Task: estimate the DFT (PBEsol) result for the calcium nitride Ca12N [P-3m1].
Answer: magnetic moment per atom 0.0 μB per atom

Q: What does r2SCAN meta-GGA give for LiBO2 [R-3c]?
A: The magnetic moment per atom is 0.0 μB per atom.

Task: estimate the r²SCAN+D4 result for GaGeTe3 [R3m].
Answer: magnetic moment per atom 0.0 μB per atom

Task: estimate the r2SCAN meta-GGA result for the zirconium carbide Zr4C3 [C2/c].
Answer: magnetic moment per atom 0.0 μB per atom

Q: What does r2SCAN meta-GGA give for the titanium molybdenum silicide TiMoSi4 [P4/mmm] (remark: the magnetic order is undecided)?
A: The magnetic moment per atom is 0.0 μB per atom.

Q: What does r2SCAN meta-GGA give for ScTaCN [P4/mmm]?
A: The magnetic moment per atom is 0.0 μB per atom.

Task: estimate the r²SCAN+rVV10 result for TaErSrBaO6 [Cm] (remark: 4f moments left out).
Answer: magnetic moment per atom 0.0 μB per atom

Q: What does r2SCAN meta-GGA give for the Rb-Au-Zn compound RbAuZn2 [R3m]?
A: The magnetic moment per atom is 0.0 μB per atom.

Q: What does r2SCAN meta-GGA give for ordered LiTa0.5Nb0.5RhIn [R3m]?
A: The magnetic moment per atom is 0.0 μB per atom.

Q: What does r2SCAN meta-GGA give for the Sr-Pd-Cu compound Sr3Pd2Cu [P-3m1]?
A: The magnetic moment per atom is 0.0 μB per atom.

Task: estimate the r2SCAN meta-GGA result for Ta2SrSi4O14 [Cmm2].
Answer: magnetic moment per atom 0.0 μB per atom

Task: estimate the r²SCAN+U result for the magnesium vanadium oxide MgV2O5 [Cmcm].
Answer: magnetic moment per atom 0.0 μB per atom

Task: estimate the r²SCAN+D4 result for CuTe (copper(II) telluride) [P4/nmm].
Answer: magnetic moment per atom 0.0 μB per atom

Task: estimate the r2SCAN meta-GGA result for ScZr5Ni3 [Fmmm].
Answer: magnetic moment per atom 0.0 μB per atom

Q: What does HSE06 hybrid DFT give for LiSi2BP4 [I-4]?
A: The magnetic moment per atom is 0.0 μB per atom.

Q: What does r²SCAN+rVV10 give for the platinum telluride PtTe3 [R-3m]?
A: The magnetic moment per atom is 0.0 μB per atom.